Simulation summary

LaAgCuGe2 (space group I-4m2), neutral La vacancy, 25-atom cell by HSE06 → electronic density of states near the Fermi level (within about 0.4 eV) 0.271 states/eV per atom
MgCu<sub>9</sub>Sn<sub>2</sub> (space group R-3m), copper-site zinc (site 1 of 3), x_Zn = 3.7% by HSE06 → electronic density of states near the Fermi level (within about 0.4 eV) 0.266 states/eV per atom
B2 VRu (space group Pm-3m), vanadium-site chromium, 1 in every 16 substituted by r2SCAN (remark: doubtful: the cells may be in different spin or electronic states, so their differences needn't come from the stated change) → electronic density of states near the Fermi level (within about 0.4 eV) 0.963 states/eV per atom, spin polarization near the Fermi level 56.36 %, net spin magnetic moment per cell 14.4 Bohr magnetons
Cu3Au-type MnNi<sub>3</sub>, nickel-site titanium, 1 in every 24 substituted by r2SCAN+rVV10 (remark: doubtful) → electronic density of states near the Fermi level (within about 0.4 eV) 0.591 states/eV per atom, spin polarization near the Fermi level -23.02 %, net spin magnetic moment per cell 42.18 Bohr magnetons, largest atomic spin magnetic moment 3.602 Bohr magnetons
NiAs-type AlAs (space group P63/mmc), Sb substituting for As, 1 in 18 by HSE06 (remark: doubtful) → electronic density of states near the Fermi level (within about 0.4 eV) 0.154 states/eV per atom
Ti<sub>2</sub>MoCo<sub>9</sub> (space group R3m) by PBEsol → electronic density of states near the Fermi level (within about 0.4 eV) 1.263 states/eV per atom
Pt5Se6Te4 (space group P3m1), S substituting for Se (site 4 of 6), 1 in 18 by r2SCAN+D3(BJ)-ATM → electronic density of states near the Fermi level (within about 0.4 eV) 0.301 states/eV per atom
Hf<sub>2</sub>TiNi (space group P4/mmm) by r2SCAN → electronic density of states near the Fermi level (within about 0.4 eV) 1.056 states/eV per atom
La<sub>2</sub>Ni<sub>2</sub>Au (space group Cmmm) by LDA → electronic density of states near the Fermi level (within about 0.4 eV) 0.785 states/eV per atom
Zr<sub>6</sub>GaO (space group R-3) by r2SCAN → electronic density of states near the Fermi level (within about 0.4 eV) 0.796 states/eV per atom
BaAgAlSn<sub>2</sub> (space group C2) by PBEsol → electronic density of states near the Fermi level (within about 0.4 eV) 0.329 states/eV per atom
Sr<sub>2</sub>AuZn<sub>3</sub> (space group Imm2) by PBEsol → electronic density of states near the Fermi level (within about 0.4 eV) 0.612 states/eV per atom
ordered W<sub>0.5</sub>Mo<sub>0.5</sub>Si<sub>0.5</sub>Ge<sub>1.5</sub> (space group Amm2), germanium-site arsenic (next to 2 Ge, 3 Mo, 3 Si and 2 W), 1 in every 18 substituted by HSE06 → electronic density of states near the Fermi level (within about 0.4 eV) 0.137 states/eV per atom
Ta5B2P (space group Fmmm), Sn substituting for Ta (4-fold site), 1 in 20 by PBEsol → electronic density of states near the Fermi level (within about 0.4 eV) 0.325 states/eV per atom
YRhPt2 (space group P4/mmm), neutral Y interstitial, 32-atom cell by r2SCAN (remark: doubtful: the cell, or its vacuum, may be too small for this result) → electronic density of states near the Fermi level (within about 0.4 eV) 0.703 states/eV per atom
BaIrPtS6 (space group P312) by r2SCAN → electronic density of states near the Fermi level (within about 0.4 eV) 0.773 states/eV per atom